Pa5Se4S (R-3m) by r2SCAN -> calculated VBM–CBM gap 0.00 eV
SnNa4Te4 (#114) by DD-r²SCANH with spin-orbit coupling -> calculated VBM–CBM gap 2.02 eV
ZnZrTe3 (Pnma) by r²SCAN+rVV10 -> calculated VBM–CBM gap 0.00 eV
ZnSbP (#33), ISPIN = 1 by r²SCAN+rVV10 -> calculated VBM–CBM gap 1.13 eV
CuLu2O4 (#139) by HSE06 -> calculated VBM–CBM gap 2.65 eV
FeTbO3 (#62) by HSE06 (remark: 4f levels left out) -> calculated VBM–CBM gap 3.62 eV
GaVTi2 (#123) by r2SCAN -> calculated VBM–CBM gap 0.00 eV
Al2CoSi (#11) by r2SCAN -> calculated VBM–CBM gap 0.00 eV